Simulation summary

When RuSi2 (space group Fm-3m, no. 225) is calculated with PET-OMat-S (machine-learned potential), the frequency of the lowest Γ-point optical mode (negative values denote imaginary frequencies) is 270.6 cm⁻¹.
When Pb5C4Ge (space group R3m) is calculated with PET-MAD-S 1.6 (machine-learned potential), the frequency of the lowest Γ-point optical mode (negative values denote imaginary frequencies) is 23.57 cm⁻¹.
We ran DFT (LDA) on CuPt-ordered GaAlAs2 (space group R3m) (at 0.5 GPa) and found that its frequency of the lowest Γ-point optical mode (negative values denote imaginary frequencies) is 64.42 cm⁻¹.
We ran DFT-PBE on WS3 (space group P4/ncc, no. 130) (remark: doubtful: it relaxed to a cell whose proportions differ from the given one's by over 8%) and found that its frequency of the lowest Γ-point optical mode (negative values denote imaginary frequencies) is 21.52 cm⁻¹.
We ran DFT-PBEsol on ScAlN2 (space group C2/m, no. 12) and found that its frequency of the lowest Γ-point optical mode (negative values denote imaginary frequencies) is 209.6 cm⁻¹, its ⟨ε_∞⟩ is 6.398 and its directionally averaged long-wavelength refractive index is 2.530.
We ran PET-MAD-S 1.6 (machine-learned potential) on CsTlHBr (space group P4mm, no. 99) and found that its frequency of the lowest Γ-point optical mode (negative values denote imaginary frequencies) is -25.62 cm⁻¹.
We ran PET-OMat-S (machine-learned potential) on SiGe (space group P-6m2, no. 187) (-1.5% biaxial strain in the (10-10) plane, other dimensions held) and found that its frequency of the lowest Γ-point optical mode (negative values denote imaginary frequencies) is 69.70 cm⁻¹.
When Ga3AlAs4 (space group P-4m2) is calculated with GFN1-xTB (tight binding), the frequency of the lowest Γ-point optical mode (negative values denote imaginary frequencies) is 54.46 cm⁻¹.
When In4PAsSb2 (space group P3m1) is calculated with PET-MAD-S 1.6 (machine-learned potential), the frequency of the lowest Γ-point optical mode (negative values denote imaginary frequencies) is 32.30 cm⁻¹.
When MgZnO2 (space group Cm, no. 8) (at 3 GPa) is calculated with MACE-MPA-0 (machine-learned potential), the frequency of the lowest Γ-point optical mode (negative values denote imaginary frequencies) is 107.1 cm⁻¹.
When Ge3SnSe2Te2 (space group Pmmm, no. 47) is calculated with PET-MAD-S 1.6 (machine-learned potential), the frequency of the lowest Γ-point optical mode (negative values denote imaginary frequencies) is -124.1 cm⁻¹.
When InGaO3 (space group R3c, no. 161) (+1.5% biaxial strain in the (0001) plane) is calculated with DFT-PBEsol, the frequency of the lowest Γ-point optical mode (negative values denote imaginary frequencies) is 130.8 cm⁻¹, the ⟨ε_∞⟩ is 4.937 and the directionally averaged long-wavelength refractive index is 2.222.
We ran PET-OMat-S (machine-learned potential) on SnC4 (space group R3m, no. 160) and found that its frequency of the lowest Γ-point optical mode (negative values denote imaginary frequencies) is 43.54 cm⁻¹.
Experiment gives unstrained BP (zincblende, F-43m) an electronic permittivity of 8.6. We ran DFT-PBEsol on c-BP (-4.5% uniaxial strain along [111], other dimensions held) and found that its frequency of the lowest Γ-point optical mode (negative values denote imaginary frequencies) is 832.0 cm⁻¹ and its ⟨ε_∞⟩ is 9.393.
We ran PET-OMat-S (machine-learned potential) on fluorite-type CoSi2 (space group Fm-3m, no. 225) (+1% uniaxial strain along [111]) and found that its frequency of the lowest Γ-point optical mode (negative values denote imaginary frequencies) is 309.2 cm⁻¹.
When MgZnSe2 (space group P63mc) is calculated with DFT (LDA), the frequency of the lowest Γ-point optical mode (negative values denote imaginary frequencies) is 34.60 cm⁻¹.
When Ga2SbBi (space group P4mm, no. 99) (at 6 GPa) is calculated with vdW-DF2 (remark: doubtful: it relaxed to a cell whose proportions differ from the given one's by over 8%), the frequency of the lowest Γ-point optical mode (negative values denote imaginary frequencies) is 55.92 cm⁻¹.
We ran DFT-PBEsol on L10 PdZn (space group P4/mmm) (+0.8% uniaxial strain along [001]) and found that its frequency of the lowest Γ-point optical mode (negative values denote imaginary frequencies) is 176.6 cm⁻¹.
We ran DFT-PBE on B20 CoSi (space group P213) and found that its frequency of the lowest Γ-point optical mode (negative values denote imaginary frequencies) is 187.9 cm⁻¹.
We ran PET-MAD-S 1.6 (machine-learned potential) on MgScS2I (space group I-4m2) and found that its frequency of the lowest Γ-point optical mode (negative values denote imaginary frequencies) is 60.27 cm⁻¹.
When InAlPBi (space group R3m, no. 160) is calculated with DFT-PBEsol, the frequency of the lowest Γ-point optical mode (negative values denote imaginary frequencies) is 41.46 cm⁻¹.
We ran MACE-MPA-0 (machine-learned potential) on CdIn2GeO6 (space group P-6m2, no. 187) and found that its frequency of the lowest Γ-point optical mode (negative values denote imaginary frequencies) is -155.8 cm⁻¹.
When MnFe2Pt3 (space group P2/m, no. 10) is calculated with PET-OMat-S (machine-learned potential), the frequency of the lowest Γ-point optical mode (negative values denote imaginary frequencies) is 57.62 cm⁻¹.
We ran MACE-MPA-0 (machine-learned potential) on Ca6AgIn (space group P-6m2) and found that its frequency of the lowest Γ-point optical mode (negative values denote imaginary frequencies) is -68.42 cm⁻¹.
We ran DFT-r2SCAN on cubic Ag2O (space group Pn-3m, no. 224) and found that its frequency of the lowest Γ-point optical mode (negative values denote imaginary frequencies) is 45.38 cm⁻¹.
When 4H-Ge (space group P63/mmc) (+2.25% shear strain between [1-100] and [0001]) is calculated with DFT-PBEsol, the frequency of the lowest Γ-point optical mode (negative values denote imaginary frequencies) is 46.67 cm⁻¹.
We ran DFT-PBEsol on half-Heusler LuNiBi (space group F-43m, no. 216) (-1.5% biaxial strain in the (001) plane) and found that its frequency of the lowest Γ-point optical mode (negative values denote imaginary frequencies) is 129.0 cm⁻¹.
When InAlN2 (space group P4/mmm) is calculated with DFT-PBEsol, the frequency of the lowest Γ-point optical mode (negative values denote imaginary frequencies) is -110.9 cm⁻¹.
We ran DFT-PBE on ZnGa2 (space group P4/mmm, no. 123) and found that its frequency of the lowest Γ-point optical mode (negative values denote imaginary frequencies) is 44.45 cm⁻¹.
When a two-dimensional crystal of CdSnCl6 is calculated with DFT-PBE, the frequency of the lowest Γ-point optical mode (negative values denote imaginary frequencies) is 50.48 cm⁻¹.
We ran DFT-PBEsol on CaMgZn4As4 (space group P2/m, no. 10) (-1.2% biaxial strain in the (001) plane) and found that its frequency of the lowest Γ-point optical mode (negative values denote imaginary frequencies) is 62.59 cm⁻¹.
We ran MACE-MPA-0 (machine-learned potential) on Ag3Na5O4 (space group I4/mmm, no. 139) and found that its frequency of the lowest Γ-point optical mode (negative values denote imaginary frequencies) is 28.23 cm⁻¹.